Computed values

r2SCAN+U run on mullite-type Mn2O5Y finished: bulk modulus B0 = 175 GPa
r2SCAN+rVV10 run on GeSe3Te4Y8 (R-3m) finished: reflectance at a wavelength of 450 nm = 25 %, reflectance at a wavelength of 550 nm = 27 %, reflectance at a wavelength of 633 nm = 30 %, reflectance at a wavelength of 650 nm = 31 %